formula, symmetry, functional, surface energy [J/m2]
(10-1)-oriented Ba₂Pd₉Sb₃ surface, "C2/c, #15", r2SCAN, 0.76